Calculated properties

r2SCAN+U gives CaScPu$_2$O$_8$ (space group P2, no. 3) a VBM offset between the two spin channels of 0.84 eV and an absolute difference between majority- and minority-spin CBM energies of 1.03 eV.